Computed values

Zn5NiO6 in C2/m ([100], [010] shear strain component = +1.5%) was studied in GGA-PBEsol, where its calculated bandgap equals 0.36 eV.
Within optB88-vdW, In2AlBAs4 in Amm2 (at 1 GPa) is found to have a calculated bandgap of 0.00 eV.